{"formula": "monoclinic Ca2LaTaO6", "sg": "Pc", "xc": "r2SCANh", "V/N [Å³/atom]": 13.6}
{"formula": "orthorhombic Er5Ni3Al3Ge4 (031)", "sg": "Pmmn", "case": "nonmagnetic calculation", "xc": "r²SCAN", "E_surf [J m-2]": 1.39}